Computed values

We ran ωB97M(2)//PBE0-D3(BJ) on the gas-phase reaction BH2(NEt2) → BH2(NHEt) + C2H4 (remark: not checked against measurements) and found that its ΔH‡ (298 K), one step is 366.6 kJ/mol.
When the gas-phase reaction Si(CH3)3(N(C(CH3)(NCH(CH3)2))(CH(CH3)2)) → CH3CH(CH3)NC(CH3)NC(CH3)CH3 + SiH(CH3)3 is calculated with RPBE//PBE0-D3(BJ) (remark: the same calculation in ωB97M-V missed its lab check on main-group barriers), the enthalpy of activation at 298 K for a single step is 200.8 kJ/mol.
We ran PBE0-D3(BJ)//ωB97X-D3(BJ) on the gas-phase reaction HfCpCl3 + Si(OOH)(OSiH3)3 → Hf(OOSi(OSiH3)3)CpCl2 + HCl (second reactant: a molecular model of a hydroperoxide; surface modeled: silica) (remark: not checked against measurements; the saddle lies below the separated products; another of the model's groups binds in the highest saddle, which may lie too low) and found that its enthalpy of the singlet transition state relative to the separated reactants at 298 K is -17.5 kJ/mol.
We ran ωB97M(2)//PBE0-D3(BJ) on the gas-phase reaction InH2Me → InH + CH4 (remark: not checked against measurements) and found that its ΔH‡ (298 K), one step is 243.8 kJ/mol.
We ran PBE0-D3(BJ)//ωB97X-D3(BJ) on the gas-phase protolysis NiCp2 + HCOOH → Ni(HCOO)Cp + CpH (remark: the same calculation in ωB97M-V missed its lab check on activation energies) and found that its enthalpy of activation at 298 K (triplet pathway, from separated reactants) is 54.3 kJ/mol.
When the gas-phase reaction Al(EtCp) → Al(CH3) + cyclo[C(CH2)CHCHCHCH] is calculated with CCSD(T)//PBE0-D3(BJ) (remark: the same calculation in ωB97M-V missed its lab check on main-group barriers), the enthalpy of activation at 298 K for a single step is 264.8 kJ/mol.
We ran PW6B95-D3(BJ)//ωB97X-D3(BJ) on the gas-phase silylation Nb(N(CH3)2)5 + SiH4 → Nb(N(CH3)2)4(SiH3) + HN(CH3)2 (remark: not checked against measurements) and found that its enthalpy of the singlet transition state relative to the separated reactants at 298 K is 117.3 kJ/mol.
We ran CCSD(T)//PBE0-D3(BJ) on the gas-phase reaction SiMe3(NiPr2) → SiHMe3 + iPrN=CMe2 (remark: not checked against measurements) and found that its ΔH‡ (298 K), one step is 323.5 kJ/mol.
When the gas-phase reaction Ru(iPr-amd)2(CO)2 + NH3 → Ru(NH2)(iPr-amd)(CO)2 + HiPr-amd (iPr-amd: N,N'-diisopropylacetamidinato) is calculated with r²SCAN-D4//PBE0-D3(BJ) (remark: not checked against measurements; the saddle lies below the separated products; the barrier from the reactants' complex may be much higher), the Δ‡H (one step, 298 K, from separated reactants) is 8.9 kJ/mol.
When the gas-phase reaction Cu(dmap)2 + H2O → Cu(OH)(dmap) + Hdmap (dmap: 1-dimethylamino-2-propoxo) is calculated with PBE0-D3(BJ) (remark: not checked against measurements; the saddle lies below the separated products; the barrier from the reactants' complex may be much higher), the Δ‡H (one step, 298 K, from separated reactants) is 1.5 kJ/mol and the single-step activation entropy from isolated reactants at T = 298 K, p = 1 bar is -160 J/(mol K).
When the gas-phase reaction TaEt5 + HF → TaEt4F + C2H6 is calculated with CCSD(T)//PBE0-D3(BJ) (remark: not checked against measurements; the reactants first form a complex; the barrier from the reactants' complex may be much higher), the Δ‡H (one step, 298 K, from separated reactants) is -3.1 kJ/mol.
When the gas-phase reaction TaH(OMe)4 → Ta(OMe)3 + MeOH is calculated with r²SCAN-D4//PBE0-D3(BJ) (remark: not checked against measurements; the saddle lies below the separated products), the ΔH‡ (298 K), one step is 231.8 kJ/mol.
When the exchange reaction SiH$_{2}$I$_{2}$(g) + SiH$_{2}$Cl$_{2}$(g) → SiHClI$_{2}$(g) + SiH$_{3}$Cl(g) is calculated with PBE0-D3(BJ)//ωB97X-D3(BJ) (remark: not checked against measurements), the enthalpy of the singlet transition state relative to the separated reactants at 298 K is 152.0 kJ/mol.
We ran rev-vdW-DF2//PBE0-D3(BJ) on the gas-phase reaction HCOOH → CO2 + H2 (remark: the same calculation in ωB97M-V missed its lab check on main-group barriers) and found that its enthalpy of activation at 298 K for a single step is 248.5 kJ/mol.
We ran r²SCAN+rVV10//PBE0-D3(BJ) on the gas-phase reaction Al(N(CH3)2)2(dmap) → Al(CH3N(CH3)CH2CH(CH2)O)(N(CH3)2) + HN(CH3)2 (dmap: 1-dimethylamino-2-propoxide) (remark: the same calculation in ωB97M-V missed its lab check on main-group barriers; the saddle lies below the separated products) and found that its enthalpy of activation at 298 K for a single step is 206.5 kJ/mol.
We ran r²SCAN+rVV10//ωB97M-V on the gas-phase reaction Ru(acac)3 → Ru(acac)2(CH3) + CH3C(O)CHCO (acac: acetylacetonate) (remark: the same calculation in ωB97M-V missed its lab check on main-group barriers; the saddle lies below the separated products; a bond opens before this saddle, over an unknown barrier) and found that its enthalpy of activation at 298 K for a single step is 204.5 kJ/mol.
We ran r²SCAN+rVV10//PBE0-D3(BJ) on the gas-phase reaction SiH3OH → SiHOH + H2 (remark: the same calculation in ωB97M-V missed its lab check on main-group barriers) and found that its enthalpy of activation at 298 K for a single step is 250.4 kJ/mol.
When the gas-phase reaction Zn(NEtMe)2 → ZnH(NEtMe) + MeN=CHMe is calculated with PBE0-D3(BJ) (remark: not checked against measurements), the ΔH‡ (298 K), one step is 167.1 kJ/mol and the molar entropy of activation for one step at 298 K and 1 bar is -6 J/(mol K).
When ScCl$_{3}$ + N$_{2}$H$_{4}$ → Sc(NH$_{2}$NH)Cl$_{2}$ + HCl (gas-phase protonolysis) is calculated with PW6B95-D3(BJ)//ωB97X-D3(BJ) (remark: the same calculation in ωB97M-V missed its lab check on activation energies; the saddle lies below the separated products), the enthalpy of the singlet transition state relative to the separated reactants at 298 K is -15.3 kJ/mol.
We ran PBE0-D3(BJ) on the gas-phase reaction AlH2(OiPr) → AlH3 + Me2CO (remark: not checked against measurements; the saddle lies below the separated products) and found that its ΔH‡ (298 K), one step is 121.3 kJ/mol and its molar entropy of activation for one step at 298 K and 1 bar is -4 J/(mol K).
When the gas-phase reaction Hacac → CH3C(O)CHCCH2 + H2O (Hacac: acetylacetone (enol)) is calculated with rev-vdW-DF2//PBE0-D3(BJ) (remark: the same calculation in ωB97M-V missed its lab check on main-group barriers), the enthalpy of activation at 298 K for a single step is 351.3 kJ/mol.
We ran r²SCAN-D4//PBE0-D3(BJ) on the gas-phase reaction Si(OMe)4 + NH3 → Si(NH2)(OMe)3 + MeOH (remark: not checked against measurements; the barrier from the reactants' complex may be much higher) and found that its Δ‡H (one step, 298 K, from separated reactants) is 105.5 kJ/mol.
When the gas-phase reaction Zn(NMe2)2 + NH3 → Zn(NH2)(NMe2) + HNMe2 is calculated with r²SCAN-D4//PBE0-D3(BJ) (remark: not checked against measurements; the saddle lies below the separated products; the barrier from the reactants' complex may be much higher), the Δ‡H (one step, 298 K, from separated reactants) is -9.0 kJ/mol.
When the vapor-phase conversion of TiCl$_{4}$ to Ti(CH$_{3}$CH(CH$_{3}$)O)Cl$_{3}$ by protonolysis with CH$_{3}$CH(CH$_{3}$)OH (byproduct HCl) is calculated with CCSD(T)//ωB97X-D3(BJ) (remark: the same calculation in ωB97M-V missed its lab check on activation energies; its basis overbinds saddles with such heavy atoms, so the barrier is probably too low), the enthalpy of the singlet transition state relative to the separated reactants at 298 K is 11.9 kJ/mol.